First-principles data

3C-silicon carbide in F4̄3m, Li replacing Si, defect conc. 1E20/cm3, q = -1, 2 unpaired e⁻, excl. free-carrier scattering
functional: HSE06 (partly with r2SCAN force constants) + T-matrix and Boltzmann transport
remark: the same calculation in r2SCAN missed its lab check on dopants that give free carriers; leaves out scattering by the defect's spin or reorientation; may not be converged in the phonon mesh; rough, as its electronic state depends on the k-points
lattice thermal conductivity at room temperature with defect scattering from the mass difference only: 433 W/m-K

α-Ga2O3 in R-3c, Cl on O's site, charge +1, no free-carrier scattering, 1e20 defects/cm³, averaged over directions
functional: PBEsol (partly with r2SCAN force constants) + T-matrix and Boltzmann transport
remark: the same calculation in r2SCAN missed its lab check on dopants that give free carriers; the defect's scattering is probably a little low
κ_lat at room temperature with boundary scattering (L = 20 nm): 5.28 W/m-K
κ_lat at room temperature with boundary scattering (L = 100 nm): 7.98 W/m-K
κ_lat at room temperature with boundary scattering (L = 1000 nm): 11.7 W/m-K